## FeSi-type RuSi
DFT (PBEsol) results
remark: doubtful: it includes the strain energy of another functional's geometry
formation energy from the elements: -0.7 eV/atom
expt.: RuSi (phase not stated): formation enthalpy -67 kJ/mol (298 K)